Crystal; Space group; Theory; Site moments (Mn) [μB]
MnAg2Au6; C2/m; r2SCAN; 4.32
MnMo6Te6; C2/m; r2SCAN+rVV10; 4.34